First-principles data

With HSE06, we obtain for neutral interstitial Ge in SrRuGe3 (P6_3/mmc) (30-atom cell) (remark: doubtful: the average over energy may be far from the value at the Fermi level itself, and can even change the other way) a N(E) within ~0.4 eV of EF of 0.121 states/eV per atom.
Calculations on Hf5Bi4 (I4/m) with PBEsol yield a N(E) within ~0.4 eV of EF of 0.926 states/eV per atom.
Calculations on a Sc dopant on a Sr site (site 3 of 4) in ordered Sr0.7Ca0.3 (C2/m) (7.14% Sc) with vdW-DF-C09 yield a N(E) within ~0.4 eV of EF of 1.494 states/eV per atom.
With HSE06, we obtain for an Al dopant on a Ti site in titanium disilicide (TiSi2) (P3_212) (1 in 9) (remark: doubtful: the average over energy may be far from the value at the Fermi level itself, and can even change the other way) a N(E) within ~0.4 eV of EF of 0.297 states/eV per atom.
With PBEsol, we obtain for V3W3N4 (P4mm) a N(E) within ~0.4 eV of EF of 0.494 states/eV per atom.
With HSE06, we obtain for a neutral Zr interstitial in HfZrSnN (P-6m2) (32-atom cell) a N(E) within ~0.4 eV of EF of 0.352 states/eV per atom.
Calculations on a P dopant on a Te site (site 4 of 4) in Hf4PtSe6Te4 (P3m1) (25% P) with LDA yield a N(E) within ~0.4 eV of EF of 0.307 states/eV per atom.
Calculations on N substituting for S (6-fold site) in Nb3S4 (P63/m) (1 in 16) with r2SCAN+D3(BJ)-ATM yield a N(E) within ~0.4 eV of EF of 0.398 states/eV per atom.
Calculations on a neutral vacancy on the Sn sublattice (next to 3 Ge and 1 Si) in ordered Sn0.3125Ge0.375Si0.3125 (P3m1) (64-atom cell) with r2SCAN+D3(BJ) yield a N(E) within ~0.4 eV of EF of 0.138 states/eV per atom.
Calculations on ordered ScHf0.5Zr0.5IrCo (P-4m2) with PBEsol yield a N(E) within ~0.4 eV of EF of 0.757 states/eV per atom and a mixing enthalpy with respect to F-43m ScHfIrCo and F-43m ScZrIrCo of 0.077 meV per atom.
With r2SCAN+rVV10, we obtain for CaCoTeO6 (P312) a N(E) within ~0.4 eV of EF of 0.184 states/eV per atom, a spin polarization near EF of -84.64 % and a largest local spin magnetic moment μ_spin of 0.848 μ_B.
With HSEsol, we obtain for Cd substituting for Zn in AgZn4In (F-43m) (1 in 16) (remark: doubtful) a N(E) within ~0.4 eV of EF of 0.230 states/eV per atom.
Calculations on a neutral vacancy on the Pd sublattice (10-fold site) in Pd7ZnAs2Te2 (I4/mmm) (24-atom cell) with MS-B86bl yield a N(E) within ~0.4 eV of EF of 0.421 states/eV per atom.
With r2SCAN+SOC, we obtain for BaAuIn2Si (I4mm) a N(E) within ~0.4 eV of EF of 0.334 states/eV per atom.
Calculations on Nb3MoN4 (Amm2) with MS2 yield a N(E) within ~0.4 eV of EF of 0.295 states/eV per atom.
Calculations on an Ir substitutional in platinum (Pt) (Fm-3m) (1 in 27) with HISS yield a N(E) within ~0.4 eV of EF of 1.138 states/eV per atom.
With PBEsol, we obtain for a Na dopant on a vanadium site in AlB2-type vanadium diboride (P6/mmm) (1 in 8) a N(E) within ~0.4 eV of EF of 0.336 states/eV per atom.
Calculations on a neutral W antisite on the Ti site (site 1 of 2) in Ti2TaW2N5 (P3m1) (40-atom cell) with r²SCAN yield a N(E) within ~0.4 eV of EF of 0.384 states/eV per atom.
Calculations on a neutral vacancy on the Zn sublattice (site 1 of 2) in ordered Hf0.5Ti0.5Ir2Zn (P4/mmm) (32-atom cell) with r²SCAN yield a N(E) within ~0.4 eV of EF of 0.237 states/eV per atom.
With r²SCAN, we obtain for hafnium indium carbide MAX phase (P6_3/mmc) a N(E) within ~0.4 eV of EF of 0.239 states/eV per atom.
Calculations on a Pb dopant on a Nb site in β-niobium subcarbide (1 in 18) with r²SCAN yield a N(E) within ~0.4 eV of EF of 0.441 states/eV per atom.
Calculations on a Pt dopant on an Au site (11-fold site) in ZrAu3Al2 (P6_3/mmc) (1 in 18) with r2SCAN-L yield a N(E) within ~0.4 eV of EF of 0.424 states/eV per atom.
Calculations on a neutral H interstitial in Hf2Rh6C (Fm-3m) (36-atom cell) with HSE06 yield a N(E) within ~0.4 eV of EF of 0.416 states/eV per atom.
With r²SCAN, we obtain for a neutral vacancy on the Yb sublattice in YbHg (Pm-3m) (32-atom cell) (remark: doubtful: the average over energy may be far from the value at the Fermi level itself, and can even change the other way) a N(E) within ~0.4 eV of EF of 5.154 states/eV per atom.